{"compound": "ordered Hf0.5Zr0.5O2", "space_group": "P2_1", "system": "(0 0 1) surface, thickness t = 5.3 Å", "method": "PBE", "surface energy per unit area [J/m²]": 1.94}
{"compound": "Ni2AuSn", "space_group": "Fm-3m", "system": "(1 1 0) surface, thickness t = 6.6 Å", "method": "PBE", "surface energy per unit area [J/m²]": 1.03}
{"compound": "RbAu", "space_group": "Pm-3m", "system": "(1 1 0) surface, thickness t = 14.8 Å", "method": "PW91", "remark": "doubtful: it includes the strain energy of another functional's geometry", "surface energy per unit area [J/m²]": 0.15}
{"compound": "Ti3CoPd2Ge3", "space_group": "Amm2", "system": "(1 1 0) surface, thickness t = 3.5 Å", "method": "r²SCAN", "remark": "doubtful: it includes the strain energy of another functional's geometry", "surface energy per unit area [J/m²]": 1.88}
{"compound": "Pd3Ag", "space_group": "I4/mmm", "system": "(1 0 0) surface, thickness t = 5.8 Å", "method": "PBE", "remark": "doubtful: it includes the strain energy of another functional's geometry", "surface energy per unit area [J/m²]": 1.42}
{"compound": "ordered RuGe0.5Si0.5", "space_group": "P2_1", "system": "(0 0 1) surface, thickness t = 14.3 Å", "method": "optB86b-vdW", "remark": "doubtful: it includes the strain energy of another functional's geometry", "surface energy per unit area [J/m²]": 2.42}
{"compound": "In5AsSb4", "space_group": "I-4m2", "system": "(100) surface, 7.0 Å film", "method": "PET-MAD-S 1.6 (machine-learned potential)", "surface energy per unit area [J/m²]": 0.51}
{"compound": "NbP", "space_group": "I4_1md", "system": "(1 1 0) surface, thickness t = 12.9 Å", "method": "PBE", "remark": "doubtful: it includes the strain energy of another functional's geometry", "surface energy per unit area [J/m²]": 2.16}
{"compound": "GaAs", "system": "(1 1 0) surface, thickness t = 10.2 Å", "method": "Tersoff (force field)", "surface energy per unit area [J/m²]": 0.92, "measured": "surface energy 0.76 J/m² ((110) face, fracture surface energy)"}
{"compound": "CoNiB2", "space_group": "Pmc2_1", "system": "(0 1 0) surface, thickness t = 7.8 Å", "method": "LDA", "remark": "doubtful: it includes the strain energy of another functional's geometry", "surface energy per unit area [J/m²]": 2.95}
{"compound": "PbSiGe2", "space_group": "Pmn21", "system": "(100) surface, 10.5 Å film", "method": "PET-OMAD-S (machine-learned potential)", "surface energy per unit area [J/m²]": 0.80}
{"compound": "CaBeZnGe2", "space_group": "P4/nmm", "system": "(1 0 0) surface, thickness t = 4.0 Å", "method": "PET-MAD-S 1.6 (machine-learned potential)", "surface energy per unit area [J/m²]": 0.91}
{"compound": "wurtzite CdTe", "space_group": "P6_3mc", "system": "(10-10) surface, thickness t = 8.1 Å", "method": "PBE", "surface energy per unit area [J/m²]": 0.17}
{"compound": "InScSe3", "space_group": "P6_3/mmc", "system": "(11-20) surface, thickness t = 4.3 Å", "method": "PET-OMat-S (machine-learned potential)", "surface energy per unit area [J/m²]": 0.17}
{"compound": "TaWSi4", "space_group": "C2/m", "system": "(1 0 0) surface, thickness t = 8.0 Å", "method": "PET-MAD-S 1.6 (machine-learned potential)", "surface energy per unit area [J/m²]": 2.03}
{"compound": "Mg2SSe", "space_group": "R3m", "system": "(11-20) surface, 10.1 Å film", "method": "PET-OMAD-S (machine-learned potential)", "surface energy per unit area [J/m²]": 0.53}
{"compound": "IrRh2Sn", "space_group": "I4/mmm", "system": "(1 0 0) surface, thickness t = 5.9 Å", "method": "PBE", "remark": "doubtful: it includes the strain energy of another functional's geometry", "surface energy per unit area [J/m²]": 1.72}
{"compound": "NbMnGe", "space_group": "P-62m", "system": "(10-10) surface, thickness t = 11.0 Å", "method": "r²SCAN", "remark": "doubtful: it includes the strain energy of another functional's geometry", "surface energy per unit area [J/m²]": 2.22}
{"compound": "Mg2ZnO3", "space_group": "P-3m1", "system": "(10-10) surface, thickness t = 10.4 Å", "method": "MACE-MPA-0 (machine-learned potential)", "surface energy per unit area [J/m²]": 2.27}
{"compound": "Si2CGe", "space_group": "Pmn21", "system": "(100) surface, 6.9 Å film", "method": "PBEsol", "remark": "doubtful: it includes the strain energy of another functional's geometry", "surface energy per unit area [J/m²]": 1.31}
{"compound": "MoCo2B4", "space_group": "Immm", "system": "(0 0 1) surface, thickness t = 18.5 Å", "method": "r²SCAN", "surface energy per unit area [J/m²]": 2.51}
{"compound": "IrInBi", "space_group": "F-43m", "system": "(110) surface, 11.4 Å film", "method": "PW91", "remark": "doubtful: it includes the strain energy of another functional's geometry", "surface energy per unit area [J/m²]": 0.67}
{"compound": "beta-SrSi2", "space_group": "I4_1/amd", "system": "(1 1 0) surface, thickness t = 7.9 Å", "method": "PBE+D3", "remark": "doubtful: it includes the strain energy of another functional's geometry", "surface energy per unit area [J/m²]": 0.91}
{"compound": "Ta3CN2", "space_group": "Imm2", "system": "(0 1 0) surface, thickness t = 9.0 Å", "method": "PBEsol", "surface energy per unit area [J/m²]": 3.81}
{"compound": "YB6", "space_group": "Pm-3m", "system": "(1 1 1) surface, thickness t = 11.8 Å", "method": "PBEsol", "remark": "doubtful: it includes the strain energy of another functional's geometry", "surface energy per unit area [J/m²]": 1.56}
{"compound": "KAgSb2S4", "space_group": "C2", "system": "(1 0 0) surface, thickness t = 17.1 Å", "method": "r²SCAN", "surface energy per unit area [J/m²]": 0.07}
{"compound": "ordered PbS0.8Te0.2", "space_group": "R-3m", "system": "(11-20) surface, thickness t = 6.5 Å", "method": "optB86b-vdW", "remark": "doubtful: it includes the strain energy of another functional's geometry", "surface energy per unit area [J/m²]": 0.70}
{"compound": "TiPdSi2", "space_group": "P21/m", "system": "(010) surface, 7.0 Å film", "method": "PBEsol", "surface energy per unit area [J/m²]": 1.58}
{"compound": "Sc2In3AlN6", "space_group": "C2/m", "system": "(0 1 0) surface, thickness t = 14.4 Å", "method": "r²SCAN", "surface energy per unit area [J/m²]": 2.05}
{"compound": "ordered InP0.5Sb0.5", "space_group": "R3m", "system": "(11-20) surface, thickness t = 6.7 Å", "method": "revPBE+D3(BJ)", "remark": "doubtful: it includes the strain energy of another functional's geometry", "surface energy per unit area [J/m²]": 0.66}
{"compound": "CeNi2SiGe", "space_group": "I4mm", "system": "(100) surface, 8.2 Å film", "method": "PBE", "surface energy per unit area [J/m²]": 1.51}
{"compound": "HfWN2", "space_group": "P-6m2", "system": "(11-20) surface, thickness t = 7.3 Å", "method": "PET-OMAD-S (machine-learned potential)", "surface energy per unit area [J/m²]": 1.01}